Calculated properties

r²SCAN with spin-orbit coupling predicts that rhombohedral Sb$_2$TeSe$_2$ (space group R-3m, No. 166) has a band gap calculated with r2SCAN including spin-orbit coupling of 0.42 eV.

r²SCAN with spin-orbit coupling predicts that CsRb2Bi (space group Fm-3m) has a band gap calculated with r2SCAN including spin-orbit coupling of 0.54 eV.